With PET-OMat-S (machine-learned potential), we obtain for neutral antisite sodium on the lithium sublattice in rhombohedral Li1 Na1 Nb2 O6 in R3, rhombohedral (40-atom cell, from the pure elements) a defect formation energy of 0.36 eV. With MACE-MPA-0 (machine-learned potential), we obtain for a neutral lithium vacancy (site 1 of 2) in rhombohedral Li2 Nb1 O6 Ta1 in R3, rhombohedral (40-atom cell, from the pure elements) a defect formation energy of 3.78 eV. Calculations on the (100) surface of TaAs in I41md (8.7 Å film) with HSE (remark: doubtful: the step to a band edge, which was taken from another method's bands, may not hold here) yield a theoretical band gap of 0.00 eV. Calculations on a neutral tin vacancy (next to 6 Se) in a sheet of S1 Se5 Sn3 (27-atom cell) with GGA-PBEsol (remark: doubtful) yield a net spin moment of the cell of 0.000 μB and a largest spin moment on one atom of 0.000 μB.